Calculated properties

transition-state theory on ωB97M(2)//PBE0-D3(BJ) predicts that the gas-phase reaction SbI3 + H2O → SbI2(OH) + HI (remark: not checked against measurements; the barrier from the reactants' complex may be much higher) has a log10(k′/s⁻¹), with k′ the pseudo-first-order rate constant at 100 Pa co-reactant and 200 °C of -4.5, a log10(k′/s⁻¹), with k′ the pseudo-first-order rate constant at 100 Pa co-reactant and 300 °C of -3.2 and a log10(k′/s⁻¹), with k′ the pseudo-first-order rate constant at 100 Pa co-reactant and 400 °C of -2.3.